Simulation summary

Q: What does transition-state theory on RPBE with PBEsol's prefactor give for a single Mg adatom at a square-microfacet (A-type) step on the Ru(0001) surface (remark: the same calculation in r2SCAN+rVV10 missed its lab check on barriers; only a scale, as the barrier is under 3 kT)?
A: The intralayer hop rate per path on the terrace, 25 °C is 2.4e+11 s⁻¹, the intralayer hop rate per path on the terrace, 100 °C is 3.8e+11 s⁻¹, the intralayer hop rate per path on the terrace, 250 °C is 6.5e+11 s⁻¹ and the intralayer hop rate per path on the terrace, 400 °C is 8.7e+11 s⁻¹.

Q: What does transition-state theory on RPBE with r²SCAN+rVV10's prefactor give for Nb/Cu(111) (single adatom, B step, triangular microfacet) (remark: the same calculation in r2SCAN+rVV10 missed its lab check on barriers; the adatom is metastable, as it's lower once it enters or rearranges the surface; the saddle is unconfirmed; functionals disagree on its spin; only a scale, as the barrier is under 3 kT)?
A: The intralayer hop rate per path on the terrace, 25 °C is 2.9e+11 s⁻¹, the intralayer hop rate per path on the terrace, 100 °C is 3.9e+11 s⁻¹, the intralayer hop rate per path on the terrace, 250 °C is 5.6e+11 s⁻¹ and the intralayer hop rate per path on the terrace, 400 °C is 6.7e+11 s⁻¹.

Task: estimate the transition-state theory on r²SCAN+rVV10 result for Mg/Au(111) (single adatom, B step, triangular microfacet) (remark: this method missed its lab check on barriers; only a scale, as the barrier is under 3 kT).
Answer: intralayer hop rate per path on the terrace, 250 °C 2e+11 s⁻¹ and intralayer hop rate per path on the terrace, 400 °C 3.3e+11 s⁻¹

Q: What does transition-state theory on r²SCAN+rVV10 give for Ag adatom at a close-packed Ir(100) step (remark: this method missed its lab check on barriers)?
A: The intralayer hop rate per path on the terrace, 25 °C is 10000 s⁻¹, the intralayer hop rate per path on the terrace, 100 °C is 480000 s⁻¹, the intralayer hop rate per path on the terrace, 250 °C is 3.9e+07 s⁻¹ and the intralayer hop rate per path on the terrace, 400 °C is 4.6e+08 s⁻¹.

Task: estimate the transition-state theory on RPBE with PBEsol's prefactor result for Pt/Pd(111) (single adatom, B step, triangular microfacet) (remark: the same calculation in r2SCAN+rVV10 missed its lab check on barriers; the adatom is metastable, as it's lower once it enters or rearranges the surface; the slab's magnetism may be an artefact; only a scale, as the barrier is under 3 kT).
Answer: intralayer hop rate per path on the terrace, 400 °C 1.4e+11 s⁻¹

Q: What does transition-state theory on PBEsol with r²SCAN+rVV10's prefactor give for Ag/Mg(0001) (single adatom, B step, triangular microfacet) (remark: the same calculation in r2SCAN+rVV10 missed its lab check on barriers; the adatom is metastable, as it's lower once it enters or rearranges the surface; only a scale, as the barrier is under 3 kT)?
A: The intralayer hop rate per path on the terrace, 25 °C is 5e+11 s⁻¹, the intralayer hop rate per path on the terrace, 100 °C is 6.1e+11 s⁻¹, the intralayer hop rate per path on the terrace, 250 °C is 7.6e+11 s⁻¹ and the intralayer hop rate per path on the terrace, 400 °C is 8.6e+11 s⁻¹.

Q: What does transition-state theory on r²SCAN+rVV10 with PBEsol's prefactor give for a single Co adatom at a close-packed step of V(110) (remark: this method missed its lab check on barriers; the adatom is metastable, as it's lower once it enters or rearranges the surface; the program warned about an electronic state; functionals disagree on its spin)?
A: The intralayer hop rate per path on the terrace, 25 °C is 2.4e+08 s⁻¹, the intralayer hop rate per path on the terrace, 100 °C is 1.5e+09 s⁻¹, the intralayer hop rate per path on the terrace, 250 °C is 1.2e+10 s⁻¹ and the intralayer hop rate per path on the terrace, 400 °C is 3.9e+10 s⁻¹.

Q: What does transition-state theory on RPBE with PBEsol's prefactor give for a single Co adatom at a square-microfacet (A-type) step on the Pt(111) surface (remark: the same calculation in r2SCAN+rVV10 missed its lab check on barriers)?
A: The intralayer hop rate per path on the terrace, 25 °C is 2.4e+09 s⁻¹, the intralayer hop rate per path on the terrace, 100 °C is 1e+10 s⁻¹, the intralayer hop rate per path on the terrace, 250 °C is 5.2e+10 s⁻¹ and the intralayer hop rate per path on the terrace, 400 °C is 1.3e+11 s⁻¹.

Task: estimate the transition-state theory on RPBE with r²SCAN+rVV10's prefactor result for a single Co adatom at an A step (with a square microfacet) of Re(0001) (remark: the same calculation in r2SCAN+rVV10 missed its lab check on barriers; functionals disagree on its spin).
Answer: intralayer hop rate per path on the terrace, 25 °C 1.2e+07 s⁻¹, intralayer hop rate per path on the terrace, 100 °C 1.5e+08 s⁻¹, intralayer hop rate per path on the terrace, 250 °C 2.6e+09 s⁻¹ and intralayer hop rate per path on the terrace, 400 °C 1.2e+10 s⁻¹

Task: estimate the transition-state theory on RPBE result for a single Pd adatom at a square-microfacet (A-type) step on the Co(0001) surface (remark: the same calculation in r2SCAN+rVV10 missed its lab check on barriers; only a scale, as the barrier is under 3 kT).
Answer: intralayer hop rate per path on the terrace, 250 °C 1.3e+11 s⁻¹ and intralayer hop rate per path on the terrace, 400 °C 2.3e+11 s⁻¹

Q: What does transition-state theory on PBEsol with r²SCAN+rVV10's prefactor give for a single Pd adatom at a square-microfacet (A-type) step on the Al(111) surface (remark: the same calculation in r2SCAN+rVV10 missed its lab check on barriers; the adatom is metastable, as it's lower once it enters or rearranges the surface; only a scale, as the barrier is under 3 kT)?
A: The intralayer hop rate per path on the terrace, 25 °C is 2e+11 s⁻¹, the intralayer hop rate per path on the terrace, 100 °C is 3.4e+11 s⁻¹, the intralayer hop rate per path on the terrace, 250 °C is 6e+11 s⁻¹ and the intralayer hop rate per path on the terrace, 400 °C is 8.3e+11 s⁻¹.

Q: What does transition-state theory on r²SCAN+rVV10 give for a single Hf adatom at a B step (with a triangular microfacet) of Ag(111) (remark: this method missed its lab check on barriers; a lower route may have been missed; the adatom is metastable, as it's lower once it enters or rearranges the surface; only a scale, as the barrier is under 3 kT)?
A: The intralayer hop rate per path on the terrace, 25 °C is 2e+11 s⁻¹, the intralayer hop rate per path on the terrace, 100 °C is 3e+11 s⁻¹, the intralayer hop rate per path on the terrace, 250 °C is 4.6e+11 s⁻¹ and the intralayer hop rate per path on the terrace, 400 °C is 5.9e+11 s⁻¹.

Task: estimate the transition-state theory on RPBE result for a single Pt adatom at a square-microfacet (A-type) step on the Ni(111) surface (remark: the same calculation in r2SCAN+rVV10 missed its lab check on barriers).
Answer: intralayer hop rate per path on the terrace, 25 °C 5.7e+10 s⁻¹

Q: What does transition-state theory on RPBE with r²SCAN+rVV10's prefactor give for Bi adatom at a close-packed Mo(110) step (remark: the same calculation in r2SCAN+rVV10 missed its lab check on barriers)?
A: The intralayer hop rate per path on the terrace, 25 °C is 16000 s⁻¹, the intralayer hop rate per path on the terrace, 100 °C is 630000 s⁻¹, the intralayer hop rate per path on the terrace, 250 °C is 4.1e+07 s⁻¹ and the intralayer hop rate per path on the terrace, 400 °C is 4.2e+08 s⁻¹.

Task: estimate the transition-state theory on r²SCAN+rVV10 with PBEsol's prefactor result for a single Ru adatom at an A step (with a square microfacet) of Hf(0001) (remark: this method missed its lab check on barriers; the slab's magnetism may be an artefact).
Answer: intralayer hop rate per path on the terrace, 25 °C 4.6e+07 s⁻¹, intralayer hop rate per path on the terrace, 100 °C 4.3e+08 s⁻¹, intralayer hop rate per path on the terrace, 250 °C 5.5e+09 s⁻¹ and intralayer hop rate per path on the terrace, 400 °C 2.3e+10 s⁻¹

Q: What does transition-state theory on r²SCAN+rVV10 with PBEsol's prefactor give for Ir adatom at a close-packed Nb(110) step (remark: this method missed its lab check on barriers; the adatom is metastable, as it's lower once it enters or rearranges the surface; the program warned about an electronic state; the slab's magnetism may be an artefact)?
A: The intralayer hop rate per path on the terrace, 25 °C is 270 s⁻¹, the intralayer hop rate per path on the terrace, 100 °C is 23000 s⁻¹, the intralayer hop rate per path on the terrace, 250 °C is 3.7e+06 s⁻¹ and the intralayer hop rate per path on the terrace, 400 °C is 6.2e+07 s⁻¹.

Q: What does transition-state theory on PBEsol with r²SCAN+rVV10's prefactor give for a single Sb adatom at a B step (with a triangular microfacet) of Zn(0001) (remark: the same calculation in r2SCAN+rVV10 missed its lab check on barriers; only a scale, as the barrier is under 3 kT)?
A: The intralayer hop rate per path on the terrace, 25 °C is 1.5e+11 s⁻¹, the intralayer hop rate per path on the terrace, 100 °C is 2.5e+11 s⁻¹, the intralayer hop rate per path on the terrace, 250 °C is 4.5e+11 s⁻¹ and the intralayer hop rate per path on the terrace, 400 °C is 6.2e+11 s⁻¹.